With DFT-r2SCAN, we obtain for palladium diffusion via vacancies in IrSi (Pnma) (Si sublattice, paired with V_Si, lattice parameters b < a < c) (remark: this method missed its lab check; an upper bound) a Q at fixed vacancy concentration of 0.31 eV.

Calculations on the ligand transfer F* + TiBr4 → Br* + TiFBr3, which hands Br to a top Ga atom (originally bonded to 3 F and 2 O) on (010) surface of fluorinated β-Ga2O3, 11.6 F atoms/nm² (simulation cell with a 1.37 nm² cross-section parallel to the surface) with r2SCAN+rVV10 (remark: this method missed its lab check on barriers; a higher saddle may lie on the way; a more strongly bound state lies off this path; the surface is metastable, as it has a lower form) yield an overall activation barrier including product desorption (maximum energy increase from any state to a subsequent one) of 0.80 eV.

Calculations on an O atom (in CO2; bonded to C, and to Hf of the surface) of reacted CO2 (turned into CH2NO2 (with NH2 from the slab, on Hf)) on amino-functionalized (001) facet of monoclinic-phase HfO2, carrying 3.8 NH2 bridges and 3.8 OH bridges per nm² (adsorbate coverage of 0.95 per nm²) with r2SCAN on r2SCAN+rVV10 geometries (remark: the surface is metastable, as it has a lower form; other products may be lower) yield an atoms-in-molecules (AIM) charge on O in the ground state of -1.24 e, a Bader charge of O with the core hole (hole charge included) of -0.70 e and a screening electrons gained by the adsorbate with the core hole (Bader count, which overstates charge transfer) of 0.41.

With DFT-HSE06, we obtain for Nb_Al in α-Al2O3 (R-3c) (charge +1, spin 1/2, about C1 symmetry, nucleus: Al with 6 O at 1.84 to 1.99 Å, 3.54 Å from the atom with the most spin) (remark: the isotropic part lacks core polarization) a smallest-magnitude principal component of A(²⁷Al) of 17.8 MHz, an aluminum-27 A-tensor principal value ranked second by magnitude of 18.0 MHz and a principal ²⁷Al hyperfine coupling of largest magnitude of 22.5 MHz.

With r2SCAN+rVV10//rev-vdW-DF2, we obtain for adsorbed OOH on Ru(0001) with preadsorbed O at 11.8 atoms/nm² (1.02 nm² of surface per periodic cell) (remark: the same calculation in rev-vdW-DF2 missed its lab check on clean surfaces; an adsorbed state may be short-lived; a bond is so stretched that an adsorbate may be little more than its pieces; includes a transfer of charge that depends on the cell, and is probably overstated) a ΔE_ads relative to the clean surface (positive = weaker adsorption) of 0.59 eV.

Calculations on the (Ti_Hf + v_O) complex in HfSiO4 (I41/amd) (charge -1, spin 1/2, about Cs symmetry, nucleus: O with 1 Si at 1.68 Å and 2 Hf at 2.13 to 2.21 Å, 4.47 Å from the atom with the most spin) with r2SCAN on HSE06 geometries (remark: in a test radical the isotropic part was over 25% off the all-electron value) yield a ¹⁷O hyperfine coupling (Axx + Ayy + Azz)/3 of 3.29 MHz and a ¹⁷O anisotropic hfi parameter (A∥ − a)/2 of 0.51 MHz.

With r2SCAN on HSE06 geometries, we obtain for Mo_i in 4H-SiC (4H polytype, charge +3, spin 3/2, about C3v symmetry, nucleus: Si with 4 C at 1.88 to 1.91 Å, 3.69 Å from the atom with the most spin, mean of 3 alike) (remark: the ground state is unsure) a local spin population from Voronoi analysis of 0.012 electrons.

With DFT-r2SCAN, we obtain for V on Si's site at the coherent twin boundary on (111) in Si (Fd-3m) (net charge +1 e) (remark: the charge may not stay on the guest; the cell has no gap, so the charge may not stay on the guest) a magnetic moment of the vanadium atom on the lattice site closest to the fault of 1.30 μB and a m_V away from the fault (bulk-like site) of 1.23 μB.

With finite-field PBEsol, we obtain for those unreacted Ge-H bonds that were held in place (8 per cell) around the step Si2H6(g) → Si2H5* + H* (at two bonded surface atoms (bare Ge and bare Ge)) on otherwise H-terminated Ge(110) (cell covering 1.4 square nanometres) (remark: not checked against measurements; each bond is taken as a local mode) a sum of the infrared intensities of their stretching vibrations before the step, for light polarized along the surface normal of 116 km/mol.

With r2SCAN+rVV10, we obtain for adsorption of Si2Cl6 on fluorinated anatase TiO2(101) bearing 5.2 terminal and 5.2 bridging F per nm² (0.86 intact molecules per nm²) an adsorbate net charge from Bader analysis of 0.05 e and a vacuum level shift ΔE_vac due to adsorption of 0.01 eV.

With r2SCAN+rVV10, we obtain for the reaction OH* + NH3 → NH2* + H2O (surface group's replacement) on hydroxylated wurtzite ZnO(0001), with 5.6 bridging OH per nm² (1.08 nm² cell) (remark: the polar slab has an unscreened field) a R(H-O) in the transition-state geometry, new bond of 1.14 Å, a R(Zn-N) in the transition-state geometry, new bond of 1.97 Å, a d(N–H) at the TS (bond cleaved) of 1.40 Å, a TS bond length r(Zn–O), shortest of 3 bonds broken in the reaction of 1.98 Å, a TS bond length r(Zn–O), longest of 3 bonds broken in the reaction of 3.75 Å and a lower limit of the transition-state imaginary frequency of 193 cm-1.

Calculations on the etch step (*Ge)GeH3 + *Ge-H → *Ge + *Ge + GeH4(g) (GeH4 leaving, with a neighbour's H; once the site has reacted with 2 H2) on Si0.5Ge0.5(100)-(2×1), with one H on each dimer atom (1.22 nm² cell) with rev-vdW-DF2//r2SCAN+rVV10 (remark: r2SCAN+rVV10 missed its lab check on desorption; may include the relief of strain in an etched pit; one random arrangement of the alloy) yield a reaction energy ΔE with the products at infinite separation of 1.07 eV and an energy required to desorb the volatile reaction product of 0.26 eV.

With optB88-vdW//rev-vdW-DF2, we obtain for the surface reaction BOC(CH3)(CHC(CH3)(O))(ads) → acac(ads) + B(ads) on Mo(111) (acac: acetylacetonate) (remark: not checked against measurements) a reaction energy with each species adsorbed separately of -0.11 eV.

Calculations on the Ta(CH3O)5(NH)*-to-Ta(CH3OH)(CH3O)4N* step on an ε-TaN(10-11) slab terminated by N atoms with optB88-vdW//rev-vdW-DF2 (remark: the same calculation in rev-vdW-DF2 missed its lab check) yield a forward barrier Ea,fwd, referenced to the adsorbed reactant of 1.19 eV.

Calculations on Br trapped at a vacancy in Cu (Fm-3m) (equilibrated vacancies, P_HBr = P_H2 = 1 bar, provided no compound phase forms) with r2SCAN+rVV10 on rescaled r2SCAN geometries (remark: not checked against measurements) yield a log10 of the equilibrium concentration of dissolved Br in atoms per host atom at 100 °C of -40.7, a log10 of the equilibrium concentration of dissolved Br in atoms per host atom at 400 °C of -24.5 and a log10 of the equilibrium concentration of dissolved Br in atoms per host atom at 800 °C of -17.0.

Calculations on gaseous CCl2Br2 (name: dibromodichloromethane) with binary-encounter-Bethe (BEB) theory on G0W0 levels//ωB97X-D3(BJ) (remark: not checked against measurements) yield an electron impact energy at maximum σ_ion of 66 eV.

Calculations on C2H4 adsorbed on bare MgO(100) (coverage 0.71 per nm², intact) with RPBE-D3//r2SCAN+rVV10 yield an adsorbate binding energy Eb (more negative = stronger binding) of -0.35 eV.

With HSE06 on r2SCAN+rVV10 geometries, we obtain for antipolar orthorhombic (Pbca) HfO2 with Al on 6.25% of the cation sites, Gd on 6.25% of the cation sites and compensating vacancies on 3.12% of the O sites (stress-free, one quasi-random Hf28Al2Gd2O62 cell) (remark: not checked against measurements; the polar phase is strongly distorted) an E − E_Pca2_1 of -3.6 meV per formula unit.

Calculations on a gain peak (mostly the O-H stretch of hydrogen-bonded OH bonded to Si) in the infrared difference spectrum (after less before, reacting groups only, field normal to the surface, 20 cm-1 line width) of the step O-H* + O-HfI3* → (O)2HfI2* + HI (earlier: HfI4 binds at O-H and loses I as HI) on amorphous SiO2 slab bearing 4.1 OH per square nanometer of surface (cell covering 1.5 square nanometres) with r2SCAN+rVV10 (remark: such values missed their lab check in r2SCAN+rVV10; one small patch, and a learned potential made the glass; the product may have lower forms) yield a ν̃_harm of 3568 cm-1.

With DFT-HSE06, we obtain for diffusion of interstitial manganese in zinc-blende GaAs (path: the lowest for long-range travel, charge +1) (remark: a rival form or path lies close; the same calculation in r2SCAN missed its lab check) a volume of migration, defined as +∂Em/∂p of 2.2 Å3, a minimum ∂Em/∂ε_biax over orientations, (001) plane, tensile strain positive of -16 meV/%, a strain derivative of the migration barrier for biaxial strain in the (001) plane (tensile positive), maximum over orientations of -2 meV/%, a min. dE_m/dε over orientations (uniaxial stress ∥ [110], tensile ε > 0) of -28 meV/% and a maximum strain derivative of the migration barrier over orientations, uniaxial stress along [110] (tensile strain positive) of 27 meV/%.

With rev-vdW-DF2, we obtain for the reaction Ti(CH3)2Cp2* → Ti(CH3)2(Cp)* + (Cp)* on Si-terminated C54-TiSi2(111) precovered with 13.2 H per nm² (1.82 nm² of surface per periodic cell) (remark: the layer has a lower arrangement that the search missed; the surface itself rearranges; counts from the reactant's rearranged layer; the top may be too high, as its layer is in a higher form than the reactant's; the search may have missed a lower arrangement of the layer; may include a further rebuilding of the surface; a lower path may have been missed) a Ti–C distance in the transition state, breaking bond of 3.19 Å, an imaginary frequency of the transition state (magnitude, rigid slab) of 38 cm-1, a net Bader charge of the adsorbate at the transition state of -0.09 e and a ZPE correction to Ea,fwd of -0.08 eV.

Calculations on the reaction SiHCl3* → SiHCl2* + Cl* on Co/Si-terminated CoSi(100) precovered with 13.7 Si per nm² (1.17 nm² cell) with rev-vdW-DF2 (remark: this method missed its lab check on clean surfaces' barriers; the saddle is mainly another motion than the bond's breaking) yield a forward barrier Ea,fwd, referenced to the adsorbed reactant of 0.59 eV, a reverse activation barrier from the separately adsorbed products of 1.66 eV and an energy of the activated complex relative to the reactant in the gas phase of 0.14 eV.

Calculations on N on O's site with added H near the interface of amorphous Al2O3 on amorphous InGaZnO4 (0.6 Å into the amorphous InGaZnO4 from interface 2) with DFT-r2SCAN (remark: one site in one model; not checked against measurements) yield an Eb(H) at constant q = 0 (vs. free H atom, Eb > 0 means bound) of 4.44 eV and an energy required to remove the H atom to a free atom, with the Fermi level at the CBM of amorphous InGaZnO4 of 4.44 eV.

With DFT-r2SCAN, we obtain for InGaZnO4 (R3m) with Sb on 4% of the In sites (4.9×10²⁰ cm⁻³) (crystal with Ga and Zn in separate layers, periodic array of neutral dopants, at the undoped r2SCAN lattice, no spin-orbit coupling) (remark: not checked against measurements) a theoretical band center of the Sb s-derived in-gap state above the valence band edge of 1.51 eV, a theoretical bottom of the Sb s level in the gap, above the valence band edge of 1.45 eV, a theoretical energy of the top of the Sb s gap level above Ev of 1.56 eV, a f_occ of the Sb s in-gap level of 100 % and a Sb-projected weight of the Sb s-derived gap state of 29 %.

With r2SCAN+rVV10, we obtain for one Kr atom in TiSi2O6 (amorphous) (static geometry at the minimum-energy site of one simulation cell, centre 3.21 Å from the closest atom of the guest-free glass, closest contact Kr···O = 3.25 Å) (remark: a learned potential made the glass) a net Bader charge of the krypton atom of 0.02 e, a max. glass-atom displacement of 0.04 Å and a glass-network distortion energy ΔE_dist of 0.00 eV.

Calculations on a C atom (bonded to N and 3 C) of intact adsorbed tBuNH2 on clean Rh(111) (adsorbate coverage of 1.01 per nm²) with PBEsol ΔSCF on r2SCAN+rVV10 geometries (remark: its lab check passed, but had no case like this; the hole is probably overscreened in this small cell) yield a C 1s core-level binding energy relative to EF (calibrated against one experimental peak) of 286.27 eV.

Calculations on an O atom (of a hydroxyl; neighbours Ga at 1.87 Å (which has 4 O), In at 2.24 Å (6 O), Zn at 2.49 Å (4 O); H at 0.973 Å; 0.97 Å from the defect) at interstitial H (charge +1; as a hydroxyl; nearest metals Ga at 2.3 Å, Ga at 2.6 Å, In at 2.7 Å, Zn at 3.0 Å and Ga at 3.2 Å) in In-Ga-Zn oxide (amorphous, 1:4:1 metal atomic ratio) with DFT-r2SCAN (remark: such values missed their lab check; a learned potential made the glass; the sign means little, as η is near 1) yield an oxygen-17 quadrupolar coupling C_Q of -5.14 MHz and a quadrupole asymmetry parameter η of 0.93.

Calculations on Os on Si's site in Ti3SiC2 (P63/mmc) with optB86b-vdW on r2SCAN geometries (remark: not checked against measurements) yield a dissolution energy of Os with elemental bulk Os and Si as reference states of 1.51 eV.

With DFT-HSE06, we obtain for Pd_i in quartz-type GeO2 (remark: a lower state may be missing; less sure for a partly filled d or f shell; the host's gap may be too narrow; this method missed its lab check) a trap level Et − Ev (2+/3+) of 0.73 eV, a trap depth Ec − Et (2+/3+) of 4.86 eV, a trap level Et − Ev (+/2+) of 1.50 eV, a trap depth Ec − Et (+/2+) of 4.09 eV, a trap level Et − Ev (0/+) of 4.22 eV and a trap depth Ec − Et (0/+) of 1.36 eV.

With r2SCAN ΔSCF, we obtain for the (P_In + Si_In) complex in zinc-blende InP (F-43m) (charge +1, atom: Si with 4 P at 2.20 to 2.31 Å, part of the defect) (remark: such values missed their lab check; one k-point can split like atoms by about 0.3 eV; the frozen core may make Si's shifts 10 to 20% too large) a Si 2p BE shift referenced to the silicon-on-indium defect with charge +1 of -0.51 eV, an initial-state contribution to the Si 2p core-level shift relative to substitutional Si on the In site in charge state +1 of -0.50 eV and a final-state contribution to the Si 2p core-level shift relative to Si on the In site in charge state +1 of -0.01 eV.

Calculations on InAs (F-43m) with a substitutional calcium concentration of 1.1×10²¹ cm⁻³ (6.25% of the indium sublattice) (periodically repeated neutral impurity, at the pure host's r2SCAN+rVV10 lattice constants, SOC not included) with LAK on r2SCAN geometries (remark: not checked against measurements) yield a shift of the valence band maximum on doping, referenced to the host atomic cores of 0.022 eV, a valence-band-edge spectral weight after doping of 95 %, a Ca character of the VBM of 2.9 %, an energy shift of the bottom of the conduction band on doping, with the cores of the host atoms lined up of 0.237 eV, an unfolded spectral weight of the conduction band minimum of 88 % and a CBM weight on Ca of 0.4 %.

With r2SCAN ΔSCF on HSE06 geometries, we obtain for a Si atom (bonded to 4 N at 1.66 to 1.84 Å; 2.9 Å from the defect's centre; 4.5 Å into the amorphous Si3N4 from the other interface) at a Si dangling bond (backed by three N) with Sb in place of the Si (charge 0; 6.6 Å into the amorphous Si3N4 from the interface) in a stack of Si3N4 with an overlayer of SiO2 (remark: atoms' shifts narrowly missed their lab check; one small model of the interface; the frozen core made Si's shifts 12% too large in test molecules) a Si 2p binding energy shift with respect to the same atom without the defect of -0.22 eV.